First-principles data

ordered In0.25Ga0.25Al0.5P in P-42m, No. 111, +1.6% uniaxial strain along [001]
functional: PBEsol
remark: without LO-TO splitting
maximum zone-center phonon frequency (no LO-TO splitting): 420 cm⁻¹

lanthanum indium sulfide LaInS2 in R-3m, No. 166
functional: LDA
remark: without LO-TO splitting
maximum zone-center phonon frequency (no LO-TO splitting): 237 cm⁻¹

sodium gold oxide Na3AuO in Pm-3m, No. 221, +3% biaxial strain in the (001) plane, other dimensions held
functional: PBEsol
remark: without LO-TO splitting
maximum zone-center phonon frequency (no LO-TO splitting): 372 cm⁻¹

Ag4Au2TaNbS8 in P-4m2, -1% biaxial strain in the (001) plane
functional: SevenNet-0+D3(BJ) (machine-learned potential)
remark: without LO-TO splitting
maximum zone-center phonon frequency (no LO-TO splitting): 360 cm⁻¹

VRh3 intermetallic in Pm-3m, No. 221, -1.2% uniaxial strain along [001]
functional: LDA
remark: without LO-TO splitting
maximum zone-center phonon frequency (no LO-TO splitting): 244 cm⁻¹

Mg4IrAgGe2 in P-6m2
functional: MACE-MPA-0 (machine-learned potential)
remark: without LO-TO splitting
maximum zone-center phonon frequency (no LO-TO splitting): 319 cm⁻¹

zirconium vanadium phosphide ZrV3P2 in I4mm, No. 107
functional: HSE12s
remark: without LO-TO splitting
maximum zone-center phonon frequency (no LO-TO splitting): 455 cm⁻¹

MgNbOsGa intermetallic in F-43m, No. 216
functional: PET-MAD-S 1.6+D3(BJ) (machine-learned potential)
remark: without LO-TO splitting
maximum zone-center phonon frequency (no LO-TO splitting): 334 cm⁻¹

palladium gold gallium phosphide Pd4AuGaP in P4/mmm, No. 123
functional: HSE06
remark: without LO-TO splitting
maximum zone-center phonon frequency (no LO-TO splitting): 331 cm⁻¹

silver zinc chloride AgZnCl3 in Cmc2_1, No. 36
functional: vdW-DF2
remark: without LO-TO splitting
maximum zone-center phonon frequency (no LO-TO splitting): 283 cm⁻¹

beryllium oxide in P4_2/mnm, No. 136, -1% uniaxial strain along [110]
functional: PET-MAD-S 1.6 (machine-learned potential)
remark: without LO-TO splitting
maximum zone-center phonon frequency (no LO-TO splitting): 996 cm⁻¹
measured: unstrained BeO (bromellite, P63mc): highest zone-centre phonon 1097 cm⁻¹ (Raman)

ordered Y3Sn0.5Ge0.5C in Fm-3m, No. 225
functional: MACE-MPA-0 (machine-learned potential)
remark: without LO-TO splitting
maximum zone-center phonon frequency (no LO-TO splitting): 466 cm⁻¹

SrCaLi in P4/nmm
functional: PBEsol
remark: without LO-TO splitting
maximum zone-center phonon frequency (no LO-TO splitting): 246 cm⁻¹

D022 VPt3 in I4/mmm, +1.5% uniaxial strain along [110]
functional: PET-OMat-S (machine-learned potential)
remark: without LO-TO splitting
maximum zone-center phonon frequency (no LO-TO splitting): 174 cm⁻¹

barium lanthanum silver sulfide BaLaAgS3 in Cmcm, No. 63
functional: r²SCAN
remark: without LO-TO splitting
maximum zone-center phonon frequency (no LO-TO splitting): 267 cm⁻¹

YCuGe in P63mc, on the lattice of YAuGe
functional: HSE06
remark: without LO-TO splitting
maximum zone-center phonon frequency (no LO-TO splitting): 196 cm⁻¹